{"compound": "Ag3F6Mg", "space_group": "P2_1/c, no. 14", "method": "r2SCAN", "bulk modulus [GPa]": 73}
{"compound": "BLaO6W", "space_group": "P2_1, no. 4", "method": "r2SCAN+U", "bulk modulus [GPa]": 113}
{"compound": "cubic spinel CuIn5S8", "method": "r2SCAN", "bulk modulus [GPa]": 76}
{"compound": "Ba3FeO9Ta2", "space_group": "P-3m1, no. 164", "method": "r2SCAN", "bulk modulus [GPa]": 149}
{"compound": "Fe3Ni12W", "space_group": "P4/mmm, no. 123", "method": "r2SCAN", "bulk modulus [GPa]": 225}
{"compound": "BDyRu2", "space_group": "Pnma, no. 62", "method": "r2SCAN", "bulk modulus [GPa]": 172}
{"compound": "O5Sc4", "space_group": "I4/m, no. 87", "method": "r2SCAN", "bulk modulus [GPa]": 171}
{"compound": "C3Hf2Mo2", "space_group": "C2/m, no. 12", "method": "r2SCAN", "bulk modulus [GPa]": 223}
{"compound": "Bi2Ni3S2", "space_group": "I2_13, no. 199", "method": "r2SCAN+rVV10", "bulk modulus [GPa]": 81}
{"compound": "Cd8Cs8F48In7Mn", "space_group": "P-1, no. 2", "method": "r2SCAN", "bulk modulus [GPa]": 33}
{"compound": "AlZn", "space_group": "R-3m, no. 166", "method": "r2SCAN", "bulk modulus [GPa]": 90}
{"compound": "HfTa3C4", "space_group": "R-3m", "method": "r2SCAN", "bulk modulus [GPa]": 316}